Crystal; Symmetry; Method; Bulk modulus K [GPa]
V4Cr3Ru; Pmmm; SevenNet-l3i5 (machine-learned potential); 235
tetragonal Ti₂NbCN₂; #139; GGA-PBEsol; 304
Te5S; P1; LDA; 35
monoclinic Sc₆GeS₅; #12; SevenNet-0 (machine-learned potential); 89
Sc5ZrAu4; P4/mmm; GGA-PBEsol; 103
tetragonal Hf₂NbC₃; #139; GGA-PBEsol; 277
AuAlSe2; C2/m; HISS; 73
hexagonal NbRuCo; #194; MACE-MPA-0 (machine-learned potential); 264
orthorhombic Nb₂WMo₄; #42; GGA-PBEsol; 257
cubic TaPtCu₄; #216; GGA-PBEsol; 223
RbTiSe2; C2/c; GGA-PBEsol; 16
tetragonal VRuAg₂; #129; GGA-PBEsol; 157
tetragonal Mo₂RuCu; #99; GGA-PBEsol; 264
rhombohedral RuTlF₆; #166; GGA-PBEsol; 18
FeCo6Ga5; Cmmm; PET-OMat-S (machine-learned potential); 170
Fr2ThI6; P-3m1; GGA-PBEsol; 10
Hf4TaN4; I4/m; MACE-MPA-0 (machine-learned potential); 243
orthorhombic Cs₂YbBr₃Cl; #71; PET-OMat-S (machine-learned potential); 15
cubic NaSr₂O₆I; #225; MACE-MPA-0 (machine-learned potential); 80
hexagonal Y₃PtGa₃Sn₂; #189; GGA-PBEsol; 77
TiAuZnGa; P-1; GGA-PBEsol; 135
Ba2TiSe4; I4/mmm; GGA-PBEsol; 54
triclinic As₇P; #1; r2SCAN+D3(BJ); 32
orthorhombic IrGeP; #31; PET-OMat-S (machine-learned potential); 162
orthorhombic Ni₈CuAg₅; #38; EAM (force field); 114
Ag2PbMnCl6; R-3; HSE06; 33
Sr2SiO4; P21/m; GGA-PBEsol; 66
In2Al5GaB2P10; Cm; PET-OMat-S (machine-learned potential); 81
monoclinic HfTi₅V₂N₄; #6; GFN1-xTB (tight binding); 186
trigonal Ag₂Al₇; #162; EAM (force field); 94
triclinic MgCdZn₄S₂Se₄; #1; GGA-PBEsol; 63
tetragonal Cs₂HfBrCl₄I; #107; GGA-PBEsol; 11